DFT results

With HSE03, we obtain for the (1 1 0) orthorhombic I3 Pb1 Tl1 surface [Cmcm] (t_film = 4.4 Å) an ionization energy of 6.51 eV.
With HSE06@PBE, we obtain for the (112̄0) rhombohedral C2 Si1 Zr1 surface [R3m] (t_film = 9.9 Å) an ionization energy of 3.98 eV.